Y2MnCo2 (Cmce) by the study of a magnetic slab (r2SCAN) -> rise of the most magnetic element's moment at the face -0.28 μB